Calculations on the gas-phase reaction InCl3(NHMe2) → InCl3 + HNMe2 with a collision-limit estimate on CCSD(T)//PBE0-D3(BJ) (remark: not checked against measurements) yield a log10 of the upper-bound first-order rate constant (s⁻¹) in the high-pressure limit at 200 °C of 1.9, a log10 of the upper-bound first-order rate constant (s⁻¹) in the high-pressure limit at 300 °C of 4.7 and a log10 of the upper-bound first-order rate constant (s⁻¹) in the high-pressure limit at 400 °C of 6.7.
With a collision-limit estimate on PBE0-D3(BJ), we obtain for the gas-phase reaction Al(NEt2)3 → Al(NEt2)2 + NEt2 (remark: not checked against measurements) a log10 of the upper-bound first-order rate constant (s⁻¹) in the high-pressure limit at 200 °C of -19.1, a log10 of the upper-bound first-order rate constant (s⁻¹) in the high-pressure limit at 300 °C of -12.1 and a log10 of the upper-bound first-order rate constant (s⁻¹) in the high-pressure limit at 400 °C of -7.2.
With a collision-limit estimate on ωB97M-V//PBE0-D3(BJ), we obtain for the gas-phase reaction MoO2(Me-amd)2 → MoO2(Me-amd) + Me-amd (Me-amd: N,N'-dimethylacetamidinato) (remark: not checked against measurements; unsure, as CCSD(T) disagrees) a log10 of the upper-bound first-order rate constant (s⁻¹) in the high-pressure limit at 200 °C of -8.5, a log10 of the upper-bound first-order rate constant (s⁻¹) in the high-pressure limit at 300 °C of -3.4 and a log10 of the upper-bound first-order rate constant (s⁻¹) in the high-pressure limit at 400 °C of 0.2.
With a collision-limit estimate on CCSD(T)//PBE0-D3(BJ), we obtain for the gas-phase reaction SeH(iBu) → SeH + iBu (remark: not checked against measurements) a log10 of the upper-bound first-order rate constant (s⁻¹) in the high-pressure limit at 200 °C of -11.2, a log10 of the upper-bound first-order rate constant (s⁻¹) in the high-pressure limit at 300 °C of -6.1 and a log10 of the upper-bound first-order rate constant (s⁻¹) in the high-pressure limit at 400 °C of -2.5.